We ran the study of doping limits (r²SCAN, against HSE06's band edges) on Ge1 O4 Sn1 (Cmmm, No. 65) and found that its E$_C$ − E$_F$ at the n-type doping limit is -1.84 eV and its E$_{pin}$(p-type) − E$_{VBM}$ is 0.89 eV.

When Au1 Cu1 Hg1 Sn1 Te4 (I$\bar{4}$, No. 82) is calculated with r²SCAN+rVV10, the cell volume per atom is 31.1 Å³ per atom.

We ran r²SCAN on the (31-1) surface of Mo4N3 (C2/m) and found that its surface energy is 1.96 J m-2.

We ran r²SCAN on KLaPdO3 (C2/m) and found that its high-frequency relative permittivity is 5.15, its lowest zone-centre optical mode frequency is 87 cm-1 and its highest zone-centre phonon wavenumber with the longitudinal-optical (LO) correction is 689 cm-1.

We ran r²SCAN on CdSiP$_2$ chalcopyrite and found that its optical dielectric constant calculated with r2SCAN is 9.59.

We ran r²SCAN on the (111) facet of Dy5 Zn3 (I4/mcm, No. 140) and found that its surface energy is 1.23 J m-2.

We ran Boltzmann equation in PET-OMat, on a structure that the potential relaxed and DFT didn't on orthorhombic YCrO$_3$ (temperature: 300) (remark: without scattering by spins) and found that its κ$_{ph}$,b (300 K, MLIP + BTE) is 6.97 W m⁻¹ K⁻¹ and its phonon thermal conductivity along the c axis at 300 K from the BTE with an ML potential is 7.39 W m⁻¹ K⁻¹.

We ran r²SCAN+rVV10 on Au1 Cd8 Te12 Zn3 (P1, No. 1) and found that its modulus of elasticity in shear is 12 GPa and its Young's modulus is 33 GPa.

We ran PBEsol on ZB InP and found that its modulus of elasticity in shear is 32 GPa and its Young's modulus is 83 GPa. Experiment gives it a shear modulus of 36.5 GPa (zincblende, isotropic polycrystal average) and a Young's modulus of 93.8 GPa (zincblende, isotropic polycrystal average).

When C at an interstitial site in La4 Ni3 Rh1 (Pmm2, No. 25) is calculated with r²SCAN, the C–host binding energy for a single guest atom is -0.51 eV, the excess volume of the cell with one added C atom over the pristine cell is 5.5 Å^3 and the change in total magnetic moment of the cell on adding one C atom is 0.00 Bohr magnetons.

When Al1 Ir3 U2 (R$\bar{3}$m, No. 166) is calculated with r²SCAN, the cell volume per atom is 17.5 Å³ per atom.

We ran r²SCAN on the (211) surface of RuSn (Pm-3m) and found that its surface energy is 1.25 J m-2.

When As2 S1 Te2 (R$\bar{3}$m, No. 166) is calculated with the single-layer tool (HSE06, on r²SCAN+rVV10's structure), the HSE06 band gap of the free-standing monolayer is 1.38 eV.

We ran r²SCAN+rVV10 on the (11-23) surface of Tl6SnBr8 (R-3) and found that its surface energy is 0.24 J m-2.

We ran HSE06 on Cr1 Ga1 O6 Te1 (P4$_2$nm, No. 102) and found that its calculated minimum vertical gap between the valence and conduction bands is 3.70 eV and its calculated band-gap energy (incl. SOC) is 3.55 eV.

When O5 Pb2 U1 (C2/c, No. 15) is calculated with r²SCAN+rVV10, the cell volume per atom is 16.3 Å³ per atom.

When Sc at infinite dilution in C2 Si1 V5 (I4/mcm, No. 140) is calculated with r²SCAN, the ΔH$_{sol}$(Sc) is 0.56 eV, the heat of solution of scandium at its solubility limit is 1.12 eV and the relaxation volume of the Sc solute is 6.3 Å^3.

We ran HSE06 on Na2 O4 Rh1 Zn1 (P2/m, No. 10) and found that its calculated minimum vertical gap between the valence and conduction bands is 1.02 eV, its ρ$_{calc}$ is 5.36 g cm⁻³ and its ΔE vs. competing phases is 14 meV/atom.

When Bi1 Cu3 O6 (Cmmm, No. 65) is calculated with r²SCAN, the K$_0$ is 164 GPa.

When the (2$\bar{1}$$\bar{1}$2) facet of O1 Zr2 (P312, No. 149) is calculated with r²SCAN, the surface energy is 1.83 J m-2.

We ran r²SCAN on the (103) surface of Pd13B2 (P-1) and found that its surface energy is 1.59 J m-2.

When the (210) facet of Co1 Ni1 V6 (Pm$\bar{3}$, No. 200) (spin polarisation off) is calculated with r²SCAN, the surface energy is 3.13 J m-2.

We ran r²SCANh on Mg8Ga16Si8As31P (Cm) and found that its total magnetic moment per atom is 0.00 Bohr magnetons per atom.

When Ir6 Ni5 (P$\bar{1}$, No. 2) is calculated with r²SCAN, the equilibrium crystal shape (ECS) elongation is 1.033, the particle flatness (Wulff model) is 1.03, the weighted surface energy of the Wulff shape is 2.42 J m-2, the formation energy of a 5 nm nanoparticle is 0.258 eV atom⁻¹ and the equilibrium crystal shape (ECS) sphericity Ψ is 0.92.

When Zn at infinite dilution in Hf1 Mo6 Ta5 (Immm, No. 71) is calculated with r²SCAN, the ΔH$_{sol}$(Zn) is -0.01 eV, the heat of solution of zinc at its solubility limit is 0.59 eV and the relaxation volume of the Zn solute is -0.4 Å^3.

We ran r²SCAN on As3 Ni12 Si1 (P4/mmm, No. 123) and found that its ΔE for the lowest-energy site swap of two unlike atoms is -0.01 eV.

We ran r²SCAN on the (012) facet of Ru1 Ti3 (Immm, No. 71) and found that its surface energy is 2.34 J m-2.

We ran HSE06 on Ca4 Ir1 O6 (R$\bar{3}$c, No. 167) and found that its E$_f$ is -2.41 eV atom⁻¹.

When the (0001) facet of Ge1 Mn5 (P$\bar{3}$m1, No. 164) (slab: large) is calculated with the study of adsorption in BEEF-vdW (on RPBE's structures), the Bayesian error estimate σ for the adsorption energy of hydrogen (BEEF-vdW) is 0.09 eV, the standard deviation σ$_{BEEF}$ of the binding energy of adsorbed CH$_3$ is 0.11 eV and the standard deviation of E$_{ads}$(H) − E$_{ads}$(CH$_3$) over the BEEF-vdW ensemble is 0.10 eV.

We ran r²SCAN on As1 S2 (C2/m, No. 12) and found that its total magnetic moment per atom is 0.00 Bohr magnetons per atom.

When Ba2 In3 Zn1 (Cm, No. 8) is calculated with r²SCAN+rVV10, the K$_0$ is 35 GPa.

We ran rev-vdW-DF2 on 2H-NbSe$_2$ and found that its E$_f$ is -0.86 eV atom⁻¹.